| Formula | Symmetry | System | Theory | Remark | Result | lab value |
|---|---|---|---|---|---|---|
| BiSbSeTe2 | R3m | -1.2% uniaxial strain along [0001] | DFT (LDA) | - | volume 30.2 Å³ per atom | - |
| Cs2FBr | P4/mmm | - | DFT-PBE | - | density 4.515 g/cm³; mean distance to the nearest neighbour 3.455 Å; lattice constant a 4.022 Å; lattice constant c 8.291 Å; mean distance from the F site to its 8 nearest neighbours 3.385 Å | - |
| SnTiS4 | P-6m2 | on the lattice of WSnS4 | r2SCAN+D3(BJ) | doubtful: the gap is so narrow that the bands may be crossed or inverted | calculated smallest direct gap 0.854 eV | - |
| diindium tritelluride (In2Te3) | C2/m | - | PBE+D3(BJ) | - | energy of formation -0.20 eV per atom | In2Te3 (F-43m): formation enthalpy -191.6 kJ/mol (298.15 K) |